hexagonal Ca₃Ta₂O₃Se₄ in P6₃, no. 173 was studied in vdW-DF-cx (remark: doubtful: it includes the strain energy of another functional's geometry), where its formation enthalpy equals -2.06 eV/atom. tetragonal AuCu₂Al in P4/mmm, no. 123 was studied in PBEsol, where its formation enthalpy equals -0.25 eV/atom. monoclinic ZnN₄H₈Cl₂ in C2/m, no. 12 was studied in PET-OMat-S+D3(BJ) (machine-learned potential), where its formation enthalpy equals -0.52 eV/atom. Within MS1, rhombohedral AgPd₂Sn₄ in R3̄m, no. 166 (remark: doubtful: it includes the strain energy of another functional's geometry) is found to have a formation enthalpy of -0.40 eV/atom. Within PBEsol, monoclinic Ti₂CdI₄ in C2/m, no. 12 (remark: doubtful: it includes the strain energy of another functional's geometry) is found to have a formation enthalpy of -0.85 eV/atom. Within PET-OMat-S (machine-learned potential), cubic LuMn₆Se₈ in Fm3̄m, no. 225 (remark: not the ground state) is found to have a formation enthalpy of -0.41 eV/atom. rhombohedral Na₄HgP₂ in R3̄m, no. 166 was studied in LDA (remark: doubtful: it includes the strain energy of another functional's geometry), where its formation enthalpy equals -0.36 eV/atom. Within OFR2, cubic Cs₂AgRhCl₆ in Fm3̄m, no. 225 is found to have a formation enthalpy of -1.34 eV/atom. Within r2SCAN, Co2Ag2CuRu in C2/m is found to have a formation enthalpy of 0.37 eV/atom. tetragonal NaIn₃As₂S₂ in P4̄m2, no. 115 was studied in PBEsol, where its formation enthalpy equals -0.51 eV/atom. tetragonal PbZnSTe in I4̄m2, no. 119 was studied in SevenNet-l3i5 (machine-learned potential), where its formation enthalpy equals -0.29 eV/atom. Within LDA, rhombohedral Sc₄IrAu₂Zn in R3̄m, no. 166 (remark: doubtful: it includes the strain energy of another functional's geometry) is found to have a formation enthalpy of -0.76 eV/atom. tetragonal Ti₅Mo₂ in I4/mmm, no. 139 was studied in SevenNet-l3i5 (machine-learned potential) (remark: doubtful: it relaxed to a cell whose proportions differ from the given one's by over 8%), where its formation enthalpy equals -0.06 eV/atom. Measurements on In2Te5 (phase not stated) find a formation enthalpy of -45.8 kcal/mol, or -0.284 eV/atom (298 K). orthorhombic diindium pentatelluride (In₂Te₅) in Cmc2₁, no. 36 was studied in rev-vdW-DF2, where its formation enthalpy equals -0.19 eV/atom. MgNi2Al in Fm-3m was studied in MACE-MPA-0 (machine-learned potential), where its formation enthalpy equals -0.42 eV/atom. Within TM, tetragonal Cs₃CrO₈ in I4̄2m, no. 121 (remark: doubtful: it includes the strain energy of another functional's geometry) is found to have a formation enthalpy of -1.28 eV/atom.